{"compound": "sodium yttrium bromide Na₃YBr₆", "space_group": "P2₁/c", "method": "r²SCAN", "magnetic moment [μB per atom]": 0.00}
{"compound": "NbNS₄", "space_group": "P-1", "method": "r2SCAN+rVV10", "magnetic moment [μB per atom]": 0.00}
{"compound": "LiFeMoO4Cl", "space_group": "P21/m", "method": "r2SCAN+U", "magnetic moment [μB per atom]": 0.00}
{"compound": "XeF₂", "space_group": "I4/mmm", "method": "r2SCAN+D4", "magnetic moment [μB per atom]": 0.00}
{"compound": "palladium thallium arsenide Pd₅TlAs", "space_group": "P4/mmm", "method": "GGA-PBE", "magnetic moment [μB per atom]": 0.00}
{"compound": "CsRbAt₂", "space_group": "I4₁/amd", "method": "r²SCAN", "magnetic moment [μB per atom]": 0.00}
{"compound": "scandium chromium iron boride ScCrFeB₆", "space_group": "Pmma", "method": "GGA-PBE", "magnetic moment [μB per atom]": 0.00}
{"compound": "SrCoTeO₆", "space_group": "P312", "method": "r²SCAN", "remark": "the magnetic order is undecided", "magnetic moment [μB per atom]": 0.11}
{"compound": "BaTaO3", "space_group": "Pm-3m", "method": "r²SCAN", "magnetic moment [μB per atom]": 0.00}
{"compound": "N2S5F2", "space_group": "P1", "method": "r2SCAN+rVV10", "magnetic moment [μB per atom]": 0.00}
{"compound": "scandium iron germanide ScFeGe", "space_group": "P-62m", "method": "GGA-PBE", "magnetic moment [μB per atom]": 0.00}
{"compound": "titanium tantalum telluride Ti₂TaTe₂", "space_group": "I4/mmm", "method": "GGA-PBE", "magnetic moment [μB per atom]": 0.00}
{"compound": "Na₃BO₃", "space_group": "R-3c", "method": "r²SCAN", "magnetic moment [μB per atom]": 0.00}
{"compound": "NaNiMn2O6", "space_group": "Cmcm", "method": "r²SCAN", "magnetic moment [μB per atom]": 0.00}
{"compound": "LiTlAs₂O₆", "space_group": "P-3", "method": "r2SCAN+rVV10", "magnetic moment [μB per atom]": 0.00}
{"compound": "titanium cobalt phosphide TiCo₄P₂", "space_group": "P4₂/mnm", "method": "GGA-PBEsol", "magnetic moment [μB per atom]": 0.00}